DFT results

Compound; Space group; System; Method; Remark; Result
gallium nitride; -; Li-S pair (LiGa–SN), +1 charge state, spin-1, near-Cs symmetry; PBEsol on HSE06 geometries; -; "combined contribution of all gallium atoms to the net spin magnetisation 0.02 electrons; combined contribution of all lithium atoms to the net spin magnetisation 0.04 electrons; combined contribution of all nitrogen atoms to the net spin magnetisation 1.86 electrons; combined contribution of all sulfur atoms to the net spin magnetisation 0.09 electrons"
gallium phosphide; -; Ga-site Sb (SbGa), q = -1, S = 1/2, approximately C_3v symmetry; DD-PBE0 on HSE06 geometries; -; "combined contribution of all gallium atoms to the net spin magnetisation 0.22 electrons; combined contribution of all phosphorus atoms to the net spin magnetisation 0.47 electrons; combined contribution of all antimony atoms to the net spin magnetisation 0.31 electrons"
β-gallium oxide; C2/m; Ga-site Mo (MoGa), defect charge +2, S = 1/2, Ga position (6 × O, d_avg = 2.00 Å), ~Cs point symmetry; DFT-HSE06; -; "combined contribution of all gallium atoms to the net spin magnetisation 0.04 electrons; combined contribution of all molybdenum atoms to the net spin magnetisation 0.82 electrons; combined contribution of all oxygen atoms to the net spin magnetisation 0.14 electrons"
germanium; -; Ga-vacancy pair (GaGe–VGe), experimental lattice parameters, q = -2, S = 1/2, approximately Cs symmetry; PBEsol on HSE06 geometries; "probably depends on the cell's size; sensitive to the k-mesh"; "combined contribution of all gallium atoms to the net spin magnetisation 0.01 electrons; combined contribution of all germanium atoms to the net spin magnetisation 0.99 electrons"
rutile tin dioxide; -; Ga-In pair (GaSn–InSn), spin-1/2 center with charge -1, near-Cs symmetry; DFT-HSE06; -; "combined contribution of all gallium atoms to the net spin magnetisation -0.01 electrons; combined contribution of all indium atoms to the net spin magnetisation 0.00 electrons; combined contribution of all oxygen atoms to the net spin magnetisation 1.02 electrons; combined contribution of all tin atoms to the net spin magnetisation -0.01 electrons"
α-quartz silica; P3₂21; Ga-Ge pair (GaSi–GeSi), spin-1/2 center with charge 0 and roughly C1 symmetry; DD-PBE0 on HSE06 geometries; HSE06, which gave the structure, may spread the hole too far; "combined contribution of all gallium atoms to the net spin magnetisation -0.01 electrons; combined contribution of all germanium atoms to the net spin magnetisation -0.01 electrons; combined contribution of all oxygen atoms to the net spin magnetisation 1.02 electrons; combined contribution of all silicon atoms to the net spin magnetisation 0.00 electrons"
monoclinic zirconia; P2₁/c; Ga-N pair (GaZr–NO), S = 1/2 center of charge +1 and roughly C1 symmetry, on the O site coordinated by 3 Zr at 2.09 Å on average; PBEsol on HSE06 geometries; this charge is never the stable one; "combined contribution of all gallium atoms to the net spin magnetisation 0.00 electrons; combined contribution of all nitrogen atoms to the net spin magnetisation 0.71 electrons; combined contribution of all oxygen atoms to the net spin magnetisation 0.28 electrons; combined contribution of all zirconium atoms to the net spin magnetisation 0.01 electrons"
magnesium oxide; -; Ga-Li pair (GaMg–LiMg), -1 charge state, S = 1/2, near-C2v symmetry; PBEsol on HSE06 geometries; this charge is never the stable one; "combined contribution of all gallium atoms to the net spin magnetisation 0.32 electrons; combined contribution of all lithium atoms to the net spin magnetisation 0.00 electrons; combined contribution of all magnesium atoms to the net spin magnetisation 0.16 electrons; combined contribution of all oxygen atoms to the net spin magnetisation 0.52 electrons"
ordered Hf₀.₅Zr₀.₅O₂; Pc; Ga-N pair (GaHf–NO), ferroelectric orthorhombic phase with alternating (001) planes of Hf and Zr, q = +3, S = 1/2, at the O site neighboring 1 Hf and 2 Zr at 2.11 Å on average, near-C1 symmetry; DD-PBE0 on HSE06 geometries; -; "combined contribution of all gallium atoms to the net spin magnetisation 0.02 electrons; combined contribution of all hafnium atoms to the net spin magnetisation 0.01 electrons; combined contribution of all nitrogen atoms to the net spin magnetisation 0.53 electrons; combined contribution of all oxygen atoms to the net spin magnetisation 0.42 electrons; combined contribution of all zirconium atoms to the net spin magnetisation 0.02 electrons"
IGZO; P2/m; Ga-site Ir (IrGa), Ga and Zn arranged in rows, 0 charge state, total spin 1, symmetry close to Cs; DFT-HSE06; -; "combined contribution of all gallium atoms to the net spin magnetisation 0.02 electrons; combined contribution of all indium atoms to the net spin magnetisation 0.00 electrons; combined contribution of all iridium atoms to the net spin magnetisation 1.44 electrons; combined contribution of all oxygen atoms to the net spin magnetisation 0.49 electrons; combined contribution of all zinc atoms to the net spin magnetisation 0.04 electrons"
rutile GeO2; P42/mnm; Ga on Ge's site next to Ga on Ge's site, charge 0, spin 1, about Cs symmetry; DFT-HSE06; -; "combined contribution of all gallium atoms to the net spin magnetisation -0.02 electrons; combined contribution of all germanium atoms to the net spin magnetisation -0.03 electrons; combined contribution of all oxygen atoms to the net spin magnetisation 2.05 electrons"
indium phosphide; -; P-site Ga (GaP), spin-1/2 center with charge +3, near-Cs symmetry; PBEsol on HSE06 geometries; this charge is never the stable one; "combined contribution of all gallium atoms to the net spin magnetisation 0.25 electrons; combined contribution of all indium atoms to the net spin magnetisation 0.34 electrons; combined contribution of all phosphorus atoms to the net spin magnetisation 0.41 electrons"